Computed values

IrSn2, (311) film, about 8 Å thick, with Pb for the outermost Sn
functional: DFT-HSE06
WF: 4.31 eV

VW8 in I4/mmm, (1 0 0)-oriented surface, 9.4 Å film
functional: DFT-r2SCAN
WF: 4.19 eV

YPt2Al in P63/mmc, (10-10) surface, 11.2 Å film
functional: vdW-DF-cx
WF: 3.44 eV

LaFe2Si in R-3m, (11-20)-oriented surface, 4.0 Å film
functional: DFT-HSE06
WF: 3.48 eV

Pd5Au in C2/m, (1 0 0)-oriented surface, 9.0 Å film
functional: DFT-HSE06
WF: 5.36 eV

Y5Ir2, (001) film, about 7 Å thick, with Cu for the outermost Ir
functional: DFT-PBEsol
WF: 3.27 eV

Pt3AuSb8 in R-3, (0001)-oriented surface, 7.5 Å film
functional: DFT-HSE06
WF: 4.74 eV

PdNb2Te6, sheet
functional: BEEF-vdW
WF: 4.91 eV

Pt3Sn in P63/mmc, (0001)-oriented surface, 9.2 Å film
functional: vdW-DF2
WF: 5.23 eV

Y2Sc3 in I4/mmm, (110) surface, 9.5 Å film
functional: AM05
WF: 2.12 eV

V2FeNiSn2 in I-42d, (110) surface, 6.1 Å film
functional: DFT-PBEsol
remark: doubtful
WF: 4.59 eV

Cr2Rh3Zn in P4/mmm, (1 0 1)-oriented surface, 5.7 Å film
functional: HSE12s
remark: doubtful
WF: 4.05 eV

Sc2ZrNiAu2Al3, (010) film, about 12 Å thick ({10-10} on the underlying hexagonal axes), with Ag for the outermost Au
functional: DFT-HSE06
WF: 3.74 eV

Ru3CuAl2 in P-3m1, (10-10) surface, 10.9 Å film
functional: BEEF-vdW
WF: 4.84 eV

PtGaAl4 in I41/amd, (1 1 0)-oriented surface, 6.3 Å film
functional: TASK
WF: 4.55 eV

Pt2GaSi in P21/m, (001) surface, 18.7 Å film
functional: WC
WF: 4.02 eV

Au5CuSn6 in P-31m, (10-10)-oriented surface, 6.4 Å film
functional: optPBE-vdW
WF: 4.57 eV

Mg3NiIn3Ge2 in P-62m, (10-10) surface, 18.8 Å film
functional: r2SCAN+rVV10
WF: 4.04 eV

HfZrCoAs in P21/m, (0 0 1)-oriented surface, 14.0 Å film
functional: DFT-HSE06
WF: 2.53 eV

Zr5TiC6 in C2/m, (100) surface, 13.8 Å film
functional: vdW-DF-C09
WF: 3.88 eV

La3Pt2NiSn3, (10-10) film, about 13 Å thick (on the ordered crystal's own axes), with Lu for the outermost La
functional: DFT-HSE06
WF: 3.67 eV

Zr4CN in I41md, (1 1 0)-oriented surface, 10.8 Å film
functional: DFT-HSE06
WF: 3.02 eV

YScCu in P4/nmm, (1 0 0)-oriented surface, 11.1 Å film
functional: DFT-HSE06
WF: 2.70 eV

Au6GeBi2 in P-3m1, (0001)-oriented surface, 11.6 Å film
functional: DFT-HSE06
WF: 4.83 eV